{"formula": "amorphous Si3N4 with NH2 and NH surface densities of 4.3 and 4.3 nm⁻²", "case": "etch step (*N)2SiF2 + HF(g) + HF(g) → (*N)SiF3 + *NH + HF(g) (HF breaking the Si-N back bond, with a second HF as the proton's relay; once the site has reacted with 1 HF), reacting Si: initial d(Si-F) = 1.59, 1.60 Å, d(Si-N) = 1.71, 1.73 Å, 1.71 Å bond broken, 1.16 nm² supercell", "xc": "r2SCAN+rVV10", "remark": "its edge-sharing tetrahedra may be unusually reactive; one patch of a glass that a learned potential made; one site of one small amorphous model; the surface is metastable, as it has a lower form", "new Si-F bond length in the product [Å]": 1.64, "new N-H bond length in the product [Å]": 1.01}